First-principles data

With SevenNet-0 (machine-learned potential), we obtain for trigonal lutetium oxysulphide (#164) a volume of 15.4 Å³ per atom.
Calculations on wurtzite GaN (P63mc) with r2SCANh yield a calculated energy band gap of 3.07 eV. Experimentally, GaN (P63mc) has a band gap of 3.5 eV (bulk).
With DFT-PBEsol, we obtain for ZrPbS (P4/nmm) (at 1 GPa) a volumetric strain of -1.046 %.
Calculations on Hf2Si3N5 (I4/mmm) with DFT-PBE (remark: doubtful: it includes the strain energy of another functional's geometry) yield an E_form of -0.54 eV/atom.
Calculations on trigonal ordered In₀.₅Ga₀.₅Se₀.₇₅Te₀.₂₅ (#156) (sheared by +3.6% between the [112̄0] and [0001] axes) with PBE+D3(BJ) yield a calculated energy band gap of 0.00 eV.
With DFT-PBEsol, we obtain for rhombohedral Bi₃Sb₅ (#160) ((0001) in-plane biaxial strain of +1.5%, no out-of-plane cell relaxation) (remark: doubtful: the gap is so narrow that the bands may be crossed or inverted) a calculated minimum direct band gap of 0.108 eV.
Calculations on trigonal SnPtS₄ (#164) with PET-OMAD-S+D3(BJ) (machine-learned potential) (remark: doubtful: it relaxed to a cell whose proportions differ from the given one's by over 8%) yield a second-order elastic constant C44 of 29.22 GPa and a Poisson's ratio from the Hill-averaged bulk and shear moduli of 0.273.
With DFT-PBEsol, we obtain for FeB-type titanium monosilicide (#62) (uniaxial strain ∥ [010]: +1%, transverse dimensions constant) an electronic density of states near the Fermi level (within about 0.2 eV) of 0.293 states/eV per atom, a strain energy of 1.237 meV atom⁻¹ and an applied uniaxial stress (σ > 0 for tension) of 2.781 GPa.